| Crystal | Space group | System | Method | HSE06+TS lattice energy [kJ mol⁻¹] |
|---|---|---|---|---|
| As4 S3 | P2₁/m, monoclinic | scheme: MBD, parts: molecules | HSE06+TS (on r²SCAN+rVV10's structures) | 83.7 |